Calculated properties

Task: estimate the PBE0-D3(BJ) on r2SCAN+rVV10 geometries result for the reaction Si-Si + NH3 → Si-NH2 + H-Si of one molecule with one Si-Si bond in Si₅₂N₅₆H₁₆ supercell representing Si-rich amorphous SiN:H with 13 at% H (one selected 2.43 Å bond with a low TS, the attacked Si bonded to 3 N and 1 Si, the leaving Si bonded to 1 H, 2 N and 1 Si at 106°, 110° and 117° to the bond) (remark: the glass is a bond-switching model).
Answer: computed Γ-point band gap of the cell before the molecule is introduced 3.99 eV, computed reactant-state energy gap of the cell at the Gamma point (molecule alongside) 3.99 eV and computed zone-center band gap of the reacted supercell 3.85 eV

Task: estimate the PBE0-D3(BJ) on r2SCAN+rVV10 geometries result for the reaction Sn-O + H2 → Sn-H + H-O of one molecule with one Sn-O bond in glassy ZnSnO₃ (a single bond of length 2.11 Å selected for low TS energy, target Sn bound to 6 O, departing O bound to 1 Zn plus 2 Sn at 116° and 133° from the bond) (remark: a learned potential made the glass).
Answer: computed Γ-point band gap of the cell before the molecule is introduced 3.13 eV

Q: What does r2SCAN+rVV10 give for the reaction Ti-O + HF → Ti-F + H-O of one molecule with one Ti-O bond in glassy SrTiO₃ (at one 1.84 Å bond picked for a low product, with the attacked Ti bonded to 5 O, and the leaving O to 1 Ti and 4 Sr at angles of 89°, 95°, 105° and 159° to the bond) (remark: a learned potential made the glass)?
A: The computed Γ-point band gap of the cell before the molecule is introduced is 3.64 eV.

Q: What does PBE0-D3(BJ) on r2SCAN+rVV10 geometries give for the reaction Al-N + NH3 → Al-NH2 + H-N of one molecule with one Al-N bond in glassy Al₃O₃N (single typical site, bond length 2.04 Å, target Al coordination: 4 O and 1 N, leaving N coordination: 4 Al, angles to the bond at N: 108°, 117°, 124°) (remark: a learned potential made the glass; the molecule splits at another bond first)?
A: The computed zone-center band gap of the reacted supercell is 5.49 eV.

Task: estimate the PBE0-D3(BJ) on r2SCAN+rVV10 geometries result for the reaction Ge-Ge + H2S → Ge-SH + H-Ge of one molecule with one Ge-Ge bond in glassy GeSe (one bond selected for low TS energy, r = 2.59 Å, CN(attacked Ge) = 3 Se + 1 Ge, CN(leaving Ge) = 2 Se + 2 Ge, angles to the bond at the leaving atom 95°, 100° and 168°) (remark: a learned potential made the glass; a higher saddle may lie on the way).
Answer: computed supercell bandgap at the Γ point in the transition state 1.90 eV

Task: estimate the PBE0-D3(BJ) on r2SCAN+rVV10 geometries result for the reaction C=C + HCl → C(Cl)-CH of one molecule with one C=C bond in a-C:H network whose H atomic fraction is 36% (represented by C₉₆H₅₄) (at one 1.32 Å bond picked as typical, with the attacked C bonded to 3 C, and the double bond's other C to 1 H and 2 C at angles of 117° and 122° to the bond) (remark: the glass is a bond-switching model).
Answer: computed Γ-point band gap of the cell before the molecule is introduced 3.67 eV, computed reactant-state energy gap of the cell at the Gamma point (molecule alongside) 3.87 eV, computed supercell bandgap at the Γ point in the transition state 3.63 eV and computed zone-center band gap of the reacted supercell 3.74 eV

Task: estimate the r2SCAN+rVV10 result for the reaction Zr-O + H2S → Zr-SH + H-O of one molecule with one Zr-O bond in glassy ZrO₂ (one bond chosen for a low-lying TS, d(Zr–O) = 2.01 Å, ∠Zr–O–Zr = 99° and 151° from this bond, 6 O on the attacked Zr, 3 Zr on the leaving O) (remark: a learned potential made the glass; the attacked bond doesn't fully break).
Answer: computed zone-center band gap of the reacted supercell 3.81 eV

Q: What does PBE0-D3(BJ) on r2SCAN+rVV10 geometries give for the reaction Ta-N + H2S → Ta-SH + H-N of one molecule with one Ta-N bond in amorphous Ta3N5 (at one 1.94 Å bond picked for a low product, with the attacked Ta bonded to 5 N, and the leaving N to 3 Ta at angles of 100° and 102° to the bond) (remark: a learned potential made the glass)?
A: The computed Γ-point band gap of the cell before the molecule is introduced is 3.08 eV.

Q: What does PBE0-D3(BJ) on r2SCAN+rVV10 geometries give for the reaction Si-CH3 + H2S → Si-SH + CH4 of one molecule with one Si-CH3 bond in hydrogenated amorphous silicon carbide (SiC:H) with 42% H (modelled as Si40C44H60) (at one 1.89 Å bond picked for a low product, with the attacked Si bonded to 4 C, and the leaving C to 3 H and 1 Si at angles of 104°, 109° and 122° to the bond) (remark: the glass is a bond-switching model)?
A: The computed Γ-point band gap of the cell before the molecule is introduced is 4.32 eV, the computed reactant-state energy gap of the cell at the Gamma point (molecule alongside) is 4.34 eV and the computed zone-center band gap of the reacted supercell is 4.33 eV.

Q: What does r2SCAN+rVV10 give for the reaction Si-N + CH3OH → Si-OCH3 + H-N of one molecule with one Si-N bond in amorphous Si2N2O (at one 1.75 Å bond picked as typical, with the attacked Si bonded to 1 O and 3 N, and the leaving N to 3 Si at angles of 87° and 134° to the bond) (remark: a learned potential made the glass)?
A: The computed Γ-point band gap of the cell before the molecule is introduced is 4.11 eV and the computed reactant-state energy gap of the cell at the Gamma point (molecule alongside) is 4.18 eV.

Q: What does PBE0-D3(BJ) on r2SCAN+rVV10 geometries give for the reaction Si-O + H2S → Si-SH + H-O of one molecule with one Si-O bond in phosphosilicate glass with one P to eight Si (modelled as Si32P4O74) (at one 1.62 Å bond picked for a low transition state, with the attacked Si bonded to 4 O, and the leaving O to 2 Si at an angle of 132° to the bond) (remark: the glass is a bond-switching model)?
A: The computed Γ-point band gap of the cell before the molecule is introduced is 7.85 eV, the computed reactant-state energy gap of the cell at the Gamma point (molecule alongside) is 5.96 eV, the computed supercell bandgap at the Γ point in the transition state is 7.20 eV and the computed zone-center band gap of the reacted supercell is 6.64 eV.

Q: What does PBE0-D3(BJ) on r2SCAN+rVV10 geometries give for the reaction Ti-O + HBr → Ti-Br + H-O of one molecule with one Ti-O bond in glassy TiO₂ (for cleavage of one 2.08 Å bond chosen for its low transition- and final-state energies, with attack on Ti bound to 5 O and the leaving O bridging 2 Ti at 143°) (remark: a learned potential made the glass)?
A: The computed Γ-point band gap of the cell before the molecule is introduced is 4.97 eV.

Q: What does PBE0-D3(BJ) on r2SCAN+rVV10 geometries give for the reaction Na-O + H2 → Na-H + H-O of one molecule with one Na-O bond in glassy Na₂Si₂O₅ (at one 2.41 Å bond picked for a low transition state, with the attacked Na bonded to 4 O, and the leaving O to 1 Si and 4 Na at angles of 76°, 89°, 112° and 137° to the bond) (remark: a learned potential made the glass)?
A: The computed Γ-point band gap of the cell before the molecule is introduced is 6.20 eV, the computed reactant-state energy gap of the cell at the Gamma point (molecule alongside) is 6.29 eV, the computed supercell bandgap at the Γ point in the transition state is 4.88 eV and the computed zone-center band gap of the reacted supercell is 4.72 eV.

Task: estimate the PBE0-D3(BJ) on r2SCAN+rVV10 geometries result for the reaction In-O + CH3OH → In-OCH3 + H-O of one molecule with one In-O bond in glassy In₂O₃ (for one 2.24 Å bond chosen for a low-energy transition state, attacked In bonded to 5 O, leaving O bonded to 4 In at 97°, 101° and 135° to that bond) (remark: a learned potential made the glass).
Answer: computed Γ-point band gap of the cell before the molecule is introduced 2.91 eV

Task: estimate the PBE0-D3(BJ) on r2SCAN+rVV10 geometries result for the reaction Si-O + H2S → Si-SH + H-O of one molecule with one Si-O bond in borophosphosilicate glass with three B and two P to 14 Si (modelled as Si28B6P4O75) (at one 1.61 Å bond picked as typical, with the attacked Si bonded to 4 O, and the leaving O to 2 Si at an angle of 150° to the bond) (remark: the glass is a bond-switching model).
Answer: computed Γ-point band gap of the cell before the molecule is introduced 7.63 eV, computed reactant-state energy gap of the cell at the Gamma point (molecule alongside) 6.43 eV, computed supercell bandgap at the Γ point in the transition state 6.67 eV and computed zone-center band gap of the reacted supercell 7.12 eV

Q: What does PBE0-D3(BJ) on r2SCAN+rVV10 geometries give for the reaction Si-N + H2 → Si-H + H-N of one molecule with one Si-N bond in glassy Hf₂Si₂O₅N₂ (for a single 1.78 Å bond selected for a low-lying final state, target Si attached to 3 O and 1 N, leaving N 3-fold coordinated by Si at 116° and 120° to the bond) (remark: a learned potential made the glass)?
A: The computed Γ-point band gap of the cell before the molecule is introduced is 4.96 eV, the computed reactant-state energy gap of the cell at the Gamma point (molecule alongside) is 4.98 eV, the computed supercell bandgap at the Γ point in the transition state is 5.00 eV and the computed zone-center band gap of the reacted supercell is 4.94 eV.